Simulation summary

At the PBE+U level, RbCrTi3O8 (Cm) shows a lattice parameter a of 14.41 Å, a unit-cell edge length b of 3.020 Å, a c lattice constant of 10.20 Å and a conventional unit cell angle β of 134.6 deg. According to PBE+D3(BJ), VPtS4 (P2/m) has a lattice parameter a of 5.121 Å, a unit-cell edge length b of 3.404 Å, a c lattice constant of 5.976 Å, a density of 5.967 g/cm^3, an average distance from each atom to its closest neighbor of 2.372 Å and a conventional unit cell angle β of 90.10 deg. According to DFT-LDA, Co7Ge2Si2 (P3m1) has a lattice parameter a of 3.824 Å, a c lattice constant of 9.637 Å, a density of 8.355 g/cm^3 and an average distance from each atom to its closest neighbor of 2.261 Å. At the DFT (PBEsol) level, GeSn3Si2N8 (C2) (+1.5% biaxial strain in the (001) plane) shows a lattice parameter a of 9.906 Å, a unit-cell edge length b of 7.246 Å, a c lattice constant of 6.822 Å, a density of 5.633 g/cm^3, an average distance from each atom to its closest neighbor of 1.822 Å and a min. Sn–1NN distance of 2.022 Å. According to DFT (PBE), HfTiSi2 (P2_1/m) (+3% biaxial strain in the (100) plane) has a lattice parameter a of 5.067 Å, a unit-cell edge length b of 3.830 Å, a c lattice constant of 6.963 Å, a density of 6.943 g/cm^3, an average distance from each atom to its closest neighbor of 2.569 Å and a min. Si–1NN distance of 2.463 Å. At the r2SCAN meta-GGA level, CSi7 (Amm2) (-1.2% biaxial strain in the (100) plane) shows a lattice parameter a of 3.672 Å, a unit-cell edge length b of 7.268 Å, a c lattice constant of 10.27 Å, a density of 2.529 g/cm^3, an average distance from each atom to its closest neighbor of 2.130 Å and a min. C–1NN distance of 1.973 Å. At the DFT (PBEsol) level, CdZn3S4 (Pm) (-0.8% biaxial strain in the (100) plane) shows a lattice parameter a of 6.382 Å, a unit-cell edge length b of 3.821 Å, a c lattice constant of 6.669 Å, a density of 4.460 g/cm^3, an average distance from each atom to its closest neighbor of 2.334 Å and a min. Zn–1NN distance of 2.287 Å. According to PBE+U, Ba2Co2O5 (Ima2) has a lattice parameter a of 17.21 Å, a unit-cell edge length b of 5.670 Å and a c lattice constant of 5.626 Å. At the DFT (PBEsol) level, cubic BaSnO3 (Pm-3m) shows a lattice parameter a of 4.123 Å, a density of 7.202 g/cm^3, an average distance from each atom to its closest neighbor of 2.232 Å, a min. O–1NN distance of 2.062 Å and a distance from oxygen to the furthest atom in its first coordination sphere of 2.062 Å. In experiments on it, a = 4.117 Å (cubic) and the density is 7.24 g/cm³. According to DFT (PBEsol), Pt2GeSi (Pmn2_1) (-1% biaxial strain in the (010) plane) has a lattice parameter a of 3.590 Å, a unit-cell edge length b of 5.781 Å, a c lattice constant of 5.941 Å, a density of 13.22 g/cm^3, an average distance from each atom to its closest neighbor of 2.464 Å and a min. Pt–1NN distance of 2.423 Å. At the DFT (PBE) level, Pb2SnTiO6 (Pmm2) shows a lattice parameter a of 3.875 Å, a unit-cell edge length b of 7.747 Å, a c lattice constant of 4.958 Å, a density of 7.553 g/cm^3, an average distance from each atom to its closest neighbor of 2.042 Å and a min. Ti–1NN distance of 1.736 Å. At the r2SCAN meta-GGA level, Sn3Ge4Si3 (Cm) (+3% biaxial strain in the (11-20) plane) shows a lattice parameter a of 7.408 Å, a unit-cell edge length b of 4.085 Å, a c lattice constant of 17.68 Å, a density of 4.581 g/cm^3, an average distance from each atom to its closest neighbor of 2.522 Å and a min. Sn–1NN distance of 2.609 Å. At the PBE+D3(BJ) level, Hf2ZrSe6 (P-3m1) shows a lattice parameter a of 3.723 Å, a c lattice constant of 18.19 Å, a density of 7.010 g/cm^3, an average distance from each atom to its closest neighbor of 2.673 Å, a min. Hf–1NN distance of 2.668 Å and a distance from hafnium to the furthest atom in its first coordination sphere of 2.668 Å. According to PBE+D3(BJ), W2MoS3Se3 (Cm) (+1.5% biaxial strain in the (001) plane) has a lattice parameter a of 16.96 Å, a unit-cell edge length b of 3.265 Å, a c lattice constant of 6.456 Å, a density of 7.727 g/cm^3, an average distance from each atom to its closest neighbor of 2.456 Å and a min. S–1NN distance of 2.412 Å. At the PBE+D3(BJ) level, 1T-PtSe2 (P-3m1) (at 0.5 GPa) shows a lattice parameter a of 3.768 Å, a c lattice constant of 4.787 Å, a density of 9.959 g/cm^3, an average distance from each atom to its closest neighbor of 2.524 Å, a min. Se–1NN distance of 2.524 Å and a distance from selenium to the furthest atom in its first coordination sphere of 2.524 Å. In experiments on PtSe2 (CdI2 type (C6), P-3m1) at ambient pressure, a = 3.72, c = 5.06 Å. In experiments on PtSe2 (P-3m1) at ambient pressure, the density is 9.53 g/cm³. According to DFT (PBE), galena (lead monosulfide) has a lattice parameter a of 6.007 Å, a density of 7.330 g/cm^3 and an average distance from each atom to its closest neighbor of 3.004 Å. In the lab, PbS (Fm-3m) shows a = 5.936 Å (halite, 298 K) and a density of 7.5 g/cm³ (cubic).